DFT results

Q: What does r2SCAN + spin-orbit coupling give for Rb3TaCl2F6 [C2/m]?
A: The spin splitting of the valence band is 0.00 meV, the linear-in-k valence-band spin-splitting parameter is 0.00 eV Å, the conduction-band spin-orbit splitting Δ_SO is 0.47 eV, the conduction-band spin splitting is 0.00 meV and the conduction band spin splitting parameter α_c is 0.00 eV Å.

Q: What does r2SCAN + spin-orbit coupling give for trigonal LiInSnF6 [P-31c, No. 163]?
A: The spin splitting of the valence band is 0.00 meV, the linear-in-k valence-band spin-splitting parameter is 0.00 eV Å, the conduction-band spin splitting is 0.00 meV and the conduction band spin splitting parameter α_c is 0.00 eV Å.

Q: What does r2SCAN + spin-orbit coupling give for tetragonal MgInAlO4 [P4_122, No. 91]?
A: The spin splitting of the valence band is 1 meV and the conduction-band spin splitting is 0.00 meV.

Q: What does r2SCAN + spin-orbit coupling give for RbK2SbCl6 [R3]?
A: The spin splitting of the valence band is 0.00 meV, the conduction-band spin-orbit splitting Δ_SO is 0.56 eV, the conduction-band spin splitting is 24 meV and the conduction band spin splitting parameter α_c is 0.16 eV Å.

Q: What does r2SCAN + spin-orbit coupling give for CaAl2Si3O10·2H2O [Cc]?
A: The spin splitting of the valence band is 0.00 meV and the conduction-band spin splitting is 0.00 meV.

Task: estimate the r2SCAN + spin-orbit coupling result for Ba2PaIrS6 [Fm-3m].
Answer: spin splitting of the valence band 0.00 meV, linear-in-k valence-band spin-splitting parameter 0.00 eV Å, conduction-band spin splitting 0.00 meV and conduction band spin splitting parameter α_c 0.00 eV Å

Task: estimate the r2SCAN + spin-orbit coupling result for LiSrLuS3 [C2/m].
Answer: spin splitting of the valence band 0.00 meV, linear-in-k valence-band spin-splitting parameter 0.00 eV Å, conduction-band spin splitting 0.00 meV and conduction band spin splitting parameter α_c 0.00 eV Å

Task: estimate the r2SCAN + spin-orbit coupling result for LiTlZnTe2 [C2/m].
Answer: spin splitting of the valence band 0.00 meV, linear-in-k valence-band spin-splitting parameter 0.00 eV Å, conduction-band spin splitting 0.00 meV and conduction band spin splitting parameter α_c 0.00 eV Å

Q: What does r2SCAN + spin-orbit coupling give for BaCu2S2 [Fddd]?
A: The spin splitting of the valence band is 0.00 meV, the linear-in-k valence-band spin-splitting parameter is 0.00 eV Å, the conduction-band spin splitting is 0.00 meV and the conduction band spin splitting parameter α_c is 0.00 eV Å.

Q: What does r2SCAN + spin-orbit coupling give for tetragonal LiSi2B [P4_2/nmc, No. 137]?
A: The spin splitting of the valence band is 0.00 meV, the linear-in-k valence-band spin-splitting parameter is 0.00 eV Å, the conduction-band spin splitting is 0.00 meV and the conduction band spin splitting parameter α_c is 0.00 eV Å.

Task: estimate the r2SCAN + spin-orbit coupling result for orthorhombic K2SrF4 [Pbam, No. 55].
Answer: spin splitting of the valence band 0.00 meV, linear-in-k valence-band spin-splitting parameter 0.00 eV Å, conduction-band spin splitting 0.00 meV and conduction band spin splitting parameter α_c 0.00 eV Å

Q: What does r2SCAN + spin-orbit coupling give for monoclinic K2NaBP2 [C2/m, No. 12]?
A: The spin splitting of the valence band is 0.00 meV, the linear-in-k valence-band spin-splitting parameter is 0.00 eV Å, the conduction-band spin splitting is 0.00 meV and the conduction band spin splitting parameter α_c is 0.00 eV Å.